{"formula": "a free-standing (010) film of 6 cation layers cut from polar orthorhombic (Pca21) Hf0.5Zr0.5O2", "case": "polar axis c, Hf and Zr in alternate planes, with 1 H2O taken up on each face per 27 Å² cell", "xc": "r2SCAN+rVV10", "remark": "not checked against measurements; the bare film is only metastable; sensitive to the arrangement of H", "ΔIP vs. bare film (bulk VBM reference, mean of both surfaces) [eV]": -0.84}